DFT results

Within PET-MAD-S 1.6+D3(BJ) (machine-learned potential), As replacing S (As$_{S}$) in MoSSe (R3m, #160) (biaxially strained by -3% in the ordered crystal's own (0001) plane, 1 out of 12) is found to have a ΔE$_{sub}$ of 1.4 eV.
C replacing N (C$_{N}$) (site 2 of 4) in ordered Ba$_{0.5}$Ca$_{1.5}$ZnN$_2$ (Amm2, #38) (1 out of 12) was studied in DFT-LDA (remark: doubtful: it includes the strain energy of another functional's geometry), where its ΔE$_{sub}$ equals 3.5 eV.
Se replacing S (Se$_{S}$) (site 3 of 3) in ordered MoS$_{0.75}$Te$_{1.25}$ (Cm, #8) (1 out of 6) was studied in rVV10, where its ΔE$_{sub}$ equals 0.5 eV.
Mn replacing Cu (Mn$_{Cu}$) in wurtzite CuI (P6$_3$mc, #186) (1 out of 18) was studied in LAK (remark: doubtful: it includes the strain energy of another functional's geometry), where its ΔE$_{sub}$ equals 1.1 eV.
Within SevenNet-l3i5 (machine-learned potential), In replacing Ge (In$_{Ge}$) in ordered PtGe$_{0.5}$Si$_{0.5}$ (Pmc2$_1$, #26) (1 out of 8) is found to have a ΔE$_{sub}$ of 0.2 eV.
Nb replacing Sn (Nb$_{Sn}$) in SnTiS$_4$ (P2/m, #10) (1 out of 4) was studied in r2SCAN+rVV10 (remark: doubtful: it includes the strain energy of another functional's geometry), where its ΔE$_{sub}$ equals -2.2 eV.
Within DFT (PBEsol), F replacing C (F$_{C}$) in WHfCN (P3m1, #156) (1 out of 9) (remark: doubtful: it includes the strain energy of another functional's geometry) is found to have a ΔE$_{sub}$ of -0.6 eV.
Within MACE-MPA-0 (machine-learned potential), Ga replacing Si (Ga$_{Si}$) (next to 5 Si and 5 W) in W$_3$GeSi$_5$ (Imm2, #44) (1 out of 15) is found to have a ΔE$_{sub}$ of 0.9 eV.
Within r2SCAN meta-GGA, Cl replacing N (Cl$_{N}$) (next to 2 Nb and 4 Ta) in NbTa$_2$N$_3$ (Amm2, #38) (1 out of 15) is found to have a ΔE$_{sub}$ of 5.6 eV.
N replacing S (N$_{S}$) (site 2 of 3) in TiS$_3$ (P2$_1$/m, #11) (1 out of 24) was studied in r2SCAN+D3(BJ)-ATM (remark: doubtful: it includes the strain energy of another functional's geometry), where its ΔE$_{sub}$ equals 2.7 eV.
Sb replacing As (Sb$_{As}$) (next to 4 Al) in Al$_4$GaInAs$_6$ (P2, #3) (1 out of 12) was studied in DFT-LDA (remark: doubtful: it includes the strain energy of another functional's geometry), where its ΔE$_{sub}$ equals 0.8 eV.
N replacing O (N$_{O}$) (next to 1 Al and 2 Nb) in NbAlO$_4$ (Pbcn, #60) (1 out of 32) was studied in DFT (PBE) (remark: doubtful: it includes the strain energy of another functional's geometry), where its ΔE$_{sub}$ equals 4.7 eV.
I replacing Se (I$_{Se}$) in ordered W$_{0.5}$Mo$_{0.5}$S$_{1.5}$Se$_{0.5}$ (P3m1, #156) (1 out of 4) was studied in SevenNet-0+D3(BJ) (machine-learned potential), where its ΔE$_{sub}$ equals 0.8 eV.
Zn replacing Al (Zn$_{Al}$) (next to 3 As and 1 Sb) in ordered AlAs$_{0.5}$Sb$_{0.5}$ (R3m, #160) (1 out of 16) was studied in DFT (PBE) (remark: doubtful: it includes the strain energy of another functional's geometry), where its ΔE$_{sub}$ equals 0.7 eV.
Zn replacing Al (Zn$_{Al}$) (site 3 of 3) in ordered Ga$_{0.5}$Al$_{0.5}$As (P3m1, #156) (1 out of 9) was studied in DFT (PBEsol), where its ΔE$_{sub}$ equals 1.1 eV.
Within LAK, F replacing O (F$_{O}$) in cuprite-type Ag$_2$O (1 out of 8) (remark: doubtful: it includes the strain energy of another functional's geometry) is found to have a ΔE$_{sub}$ of -0.7 eV.
Ta replacing Zr (Ta$_{Zr}$) in ZrSiC$_2$ (P6$_3$mc, #186) (1 out of 8) was studied in PET-OMat-S (machine-learned potential), where its ΔE$_{sub}$ equals 0.0 eV.
O replacing N (O$_{N}$) (site 2 of 4) in ordered Ta$_{0.5}$Nb$_{0.5}$N (Pmm2, #25) (1 out of 12) was studied in DFT (PBEsol), where its ΔE$_{sub}$ equals -0.5 eV.
Ga replacing Si (Ga$_{Si}$) (site 1 of 4) in Pt$_3$TiSi$_4$ (Pm, #6) (1 out of 16) was studied in SevenNet-l3i5 (machine-learned potential), where its ΔE$_{sub}$ equals -0.1 eV.
Within TPSS, Ga replacing Ge (Ga$_{Ge}$) in GeSb$_2$Te$_4$ (R$\bar{3}$m, #166) (1 out of 4) (remark: doubtful: it includes the strain energy of another functional's geometry) is found to have a ΔE$_{sub}$ of -0.3 eV.
Within DFT (PBEsol), P replacing C (P$_{C}$) in Zr$_3$HfCN$_3$ (P3m1, #156) (1 out of 4) is found to have a ΔE$_{sub}$ of 0.9 eV.
Within PBE+rVV10L, Zr replacing Y (Zr$_{Y}$) in YLaO$_3$ (P3m1, #156) (1 out of 6) (remark: doubtful: it includes the strain energy of another functional's geometry) is found to have a ΔE$_{sub}$ of 2.2 eV.
Within SevenNet-0 (machine-learned potential), Sb replacing Si (Sb$_{Si}$) (site 2 of 2) in ordered Ge$_{0.5}$Si$_{2.5}$N$_4$ (I$\bar{4}$, #82) (1 out of 10) is found to have a ΔE$_{sub}$ of 4.4 eV.
Pb replacing Ag (Pb$_{Ag}$) in delafossite InAgO$_2$ (1 out of 7) was studied in PBE+D3(BJ) (remark: doubtful: it includes the strain energy of another functional's geometry), where its ΔE$_{sub}$ equals -0.1 eV.
Sn replacing Si (Sn$_{Si}$) in Heusler MnCo$_2$Si (1 out of 8) was studied in r2SCAN meta-GGA (remark: doubtful: it includes the strain energy of another functional's geometry), where its ΔE$_{sub}$ equals 1.9 eV.
Si replacing P (Si$_{P}$) in B$_3$N$_2$P (P3m1, #156) (1 out of 4) was studied in DFT-LDA (remark: doubtful: it includes the strain energy of another functional's geometry), where its ΔE$_{sub}$ equals 1.3 eV.
Within r2SCAN meta-GGA, Ga replacing Si (Ga$_{Si}$) (next to 2 Ge, 3 Mo, 3 Si and 2 W) in MoW$_2$Ge$_2$Si$_4$ (Cm, #8) (1 out of 12) (remark: doubtful: it includes the strain energy of another functional's geometry) is found to have a ΔE$_{sub}$ of 0.4 eV.
As substituting for Te (site 2 of 2) in Mo2SSe2Te (P3m1) (1 in 6) was studied in r2SCAN+D3(BJ), where its ΔE$_{sub}$ equals 0.3 eV.
Within MACE-MPA-0 (machine-learned potential), Sn replacing Al (Sn$_{Al}$) (next to 4 Ag, 1 Cu and 1 Ni) in Al$_5$Cu$_2$Ag$_2$Ni (Cm, #8) (1 out of 15) is found to have a ΔE$_{sub}$ of 0.6 eV.
Cd substituting for Sb in SbBr3 (R-3) (1 in 8) was studied in r2SCAN+D3(BJ), where its ΔE$_{sub}$ equals -0.1 eV.
Mg replacing Li (Mg$_{Li}$) in LiCu$_2$Ni (P4/mmm, #123) (1 out of 8) was studied in r2SCAN+rVV10, where its ΔE$_{sub}$ equals -0.3 eV.
F replacing O (F$_{O}$) (site 7 of 8) in ordered Mg$_{0.125}$Zn$_{0.875}$O (P3m1, #156) (1 out of 24) was studied in DFT (PBEsol), where its ΔE$_{sub}$ equals 0.2 eV.